When W on Si's site paired with interstitial Si in WSi2 (space group I4/mmm) (lowest such form found) is calculated with PBEsol + dilute-defect thermodynamics (remark: not checked against measurements; may not be converged with the cell's size), the effective (Arrhenius) formation energy at 300 °C (stoichiometric crystal) is 9.46 eV, the effective (Arrhenius) formation energy at 300 °C (0.2 at.% excess Si) is 11.46 eV and the effective (Arrhenius) formation energy at 300 °C (0.2 at.% excess W) is 6.20 eV.